a-Si3N4 (4.3 F nm⁻², 4.3 NH nm⁻²), etch step (*N)2SiF2 + HF(g) + HF(g) → (*N)SiF3 + *NH + HF(g) (HF breaking the Si-N back bond, with a second HF as the proton's relay; once the site has reacted with 1 HF), reacting Si: initial d(Si-F) = 1.58, 1.58 Å, d(Si-N) = 1.72, 1.74 Å, 1.72 Å bond broken, 1.16 nm² supercell
functional: r2SCAN+rVV10
remark: this method missed its lab check on barriers; its edge-sharing tetrahedra may be unusually reactive; one patch of a glass that a learned potential made; one site of one small amorphous model; the saddle covers only part of the step; the surface is metastable, as it has a lower form
activation barrier (from the adsorbed state): 0.76 eV
transition-state energy (relative to the separated reactants): -0.27 eV
reverse barrier (from the adsorbed products): 1.60 eV

silicon-I, Ir substitutional (Ir_Si), defect charge +1, concentration 1e20 cm⁻³, carrier-phonon scattering not included
functional: r2SCAN + T-matrix and Boltzmann transport
remark: this method missed its lab check on dopants that give free carriers
mean phonon-defect scattering rate (1 THz): 1.3 ns⁻¹
mean phonon-defect scattering rate (1.5 THz): 12 ns⁻¹
mean phonon-defect scattering rate (2 THz): 150 ns⁻¹
mean phonon-defect scattering rate (3 THz): 130 ns⁻¹
mean phonon-defect scattering rate (4 THz): 82 ns⁻¹
mean phonon-defect scattering rate (6 THz): 90 ns⁻¹

fragmentation of adsorbed TiCl4 into adsorbed TiCl3 and one chlorine adatom on the Si-terminated (111) face of C54 TiSi2 precovered with titanium at an areal density of 17.6 atoms/nm², simulation cell of 1.36 nm² in the surface plane
functional: optB88-vdW//rev-vdW-DF2
remark: the same calculation in rev-vdW-DF2 missed its lab check on clean surfaces' barriers; the program warned about an electronic state
energy of the transition state relative to the gas-phase reactant: -5.76 eV
energy of the transition state less that on the clean surface, both relative to the gas: -5.17 eV

the gas-phase ion-pair formation e⁻ + RhCp(NH3) → Rh(NH3)⁺ + Cp⁻ + e⁻
functional: PBE0-D3(BJ)//ωB97X-D3(BJ)
remark: not checked against measurements
thermochemical threshold energy at 0 K: 7.60 eV